amorphous InGaZnO4 of low density (5.53 g/cm³), O atom (bonded to 1 Ga and 3 Zn at 1.84 to 2.14 Å), defect-free, quenched sample 4 / LAK on r2SCAN geometries (remark: such values missed their lab check; a learned potential made the glass) / quadrupole coupling C_Q of ¹⁷O -4.08 MHz
amorphous multicomponent oxide with In, Ga and Zn cations in a mole ratio of 1:4:1, O atom (bonded to 1 In and 2 Ga; 2.99 Å from the defect) at an O vacancy holding one H (charge +1; as H on metal; the missing O was bonded to 1 In and 2 Ga; nearest metals Ga at 1.9 Å, In at 2.5 Å, Ga at 2.9 Å, Ga at 2.9 Å and Ga at 3.3 Å) / HSE06 on r2SCAN geometries (remark: such values missed their lab check; a learned potential made the glass) / quadrupole coupling C_Q of ¹⁷O 6.18 MHz
amorphous Ga-Zn oxide (Ga:Zn = 1:1), O atom (bonded to 3 Ga; 2.38 Å from the defect) (the higher in coupling of 2 such) at interstitial H (charge -1; as a hydroxyl; nearest metals Ga at 2.4 Å, Zn at 2.4 Å, Ga at 2.7 Å, Ga at 2.8 Å and Ga at 2.8 Å) / HSE06 on r2SCAN geometries (remark: such values missed their lab check; a learned potential made the glass; metals trap two of the electrons, and in HSE06 such forms are almost never as stable as charge +1; includes a lasting rearrangement of the glass) / quadrupole coupling C_Q of ¹⁷O 5.91 MHz
amorphous In-Ga-Zn oxide (In:Ga:Zn = 2:3:1), O atom (bonded to 2 In and 1 Ga; to 3 In and 1 Ga without the defect; 2.19 Å from the defect) at an O vacancy holding one H (charge +1; as H on metal; the missing O was bonded to 1 In and 2 Ga; nearest metals Ga at 2.0 Å, In at 2.0 Å, Ga at 2.4 Å, Ga at 3.5 Å and Zn at 3.5 Å) / HSE06 on r2SCAN geometries (remark: such values missed their lab check; a learned potential made the glass; the sign means little, as η is near 1) / quadrupole coupling C_Q of ¹⁷O 4.59 MHz
amorphous multicomponent oxide with In, Ga and Zn cations in a mole ratio of 3:1:2, O atom (bonded to 3 In and 1 Zn; 3.12 Å from the defect) at interstitial H (charge -1; as a hydroxyl; nearest metals Zn at 2.3 Å, Ga at 2.4 Å, Zn at 2.7 Å, In at 2.8 Å and Ga at 2.8 Å) / LAK on r2SCAN geometries (remark: such values missed their lab check; a learned potential made the glass; it may ionize in a larger cell; metals trap two of the electrons, and in HSE06 such forms are almost never as stable as charge +1; includes a lasting rearrangement of the glass) / quadrupole coupling C_Q of ¹⁷O 2.04 MHz
amorphous multicomponent oxide with In, Ga and Zn cations in a mole ratio of 5:1:3, O atom (bonded to 4 In at 2.18 to 2.47 Å), defect-free, quenched sample 1 / r2SCAN with semicore states (remark: such values missed their lab check; a learned potential made the glass) / quadrupole coupling C_Q of ¹⁷O 2.69 MHz
amorphous InZnO_x (In/Zn = 1/5), O atom (bonded to 4 Zn; 3.73 Å from the defect) at an O vacancy (charge +2; the missing O was bonded to 4 Zn; nearest metals Zn at 1.7 Å, Zn at 2.1 Å, Zn at 2.9 Å, Zn at 2.9 Å and Zn at 3.0 Å) / HSE06 on r2SCAN geometries (remark: such values missed their lab check; a learned potential made the glass) / quadrupole coupling C_Q of ¹⁷O -1.80 MHz
amorphous multicomponent oxide with In, Ga and Zn cations in a mole ratio of 2:1:1, O atom (bonded to 3 In and 1 Zn at 2.00 to 2.44 Å), defect-free, quenched sample 4 / r2SCAN with semicore states (remark: such values missed their lab check; a learned potential made the glass) / quadrupole coupling C_Q of ¹⁷O -2.54 MHz
a-In₂O₃, O atom (bonded to 3 In; 3.41 Å from the defect) at an O vacancy holding one H (charge +1; as H on metal; the missing O was bonded to 4 In; nearest metals In at 2.0 Å, In at 2.1 Å, In at 2.4 Å, In at 2.4 Å and In at 3.7 Å) / LAK on r2SCAN geometries (remark: such values missed their lab check; a learned potential made the glass) / quadrupole coupling C_Q of ¹⁷O 3.35 MHz
amorphous In-Ga-Zn oxide (In:Ga:Zn = 1:2:1), O atom (bonded to 1 In and 2 Ga at 1.80 to 2.12 Å), defect-free, quenched sample 2 / HSE06 on r2SCAN geometries (remark: such values missed their lab check; a learned potential made the glass) / quadrupole coupling C_Q of ¹⁷O 4.66 MHz
amorphous multicomponent oxide with In, Ga and Zn cations in a mole ratio of 1:3:2, O atom (bonded to 3 Ga and 1 Zn at 1.88 to 2.22 Å), defect-free, quenched sample 2 / HSE06 on r2SCAN geometries (remark: such values missed their lab check; a learned potential made the glass) / quadrupole coupling C_Q of ¹⁷O -3.06 MHz
amorphous InZnO_x (In/Zn = 1/1), O atom (bonded to 4 In at 2.17 to 2.32 Å), defect-free, quenched sample 2 / HSE06 on r2SCAN geometries (remark: such values missed their lab check; a learned potential made the glass) / quadrupole coupling C_Q of ¹⁷O -0.77 MHz
amorphous GaZnO_x (Ga/Zn = 1/5), O atom (bonded to 1 Ga and 3 Zn at 1.90 to 2.16 Å), defect-free, quenched sample 2 / DFT (r2SCAN) (remark: such values missed their lab check; a learned potential made the glass) / quadrupole coupling C_Q of ¹⁷O -2.90 MHz / field-gradient asymmetry η 0.29
amorphous In-Ga oxide (In:Ga = 3:1), O atom (bonded to 1 In and 2 Ga; 3.61 Å from the defect) at interstitial H (charge +1; as a hydroxyl; nearest metals In at 2.5 Å, In at 2.7 Å, In at 2.7 Å, In at 2.9 Å and In at 3.0 Å) / DFT (r2SCAN) (remark: such values missed their lab check; a learned potential made the glass; includes a lasting rearrangement of the glass) / quadrupole coupling C_Q of ¹⁷O -4.94 MHz / field-gradient asymmetry η 0.38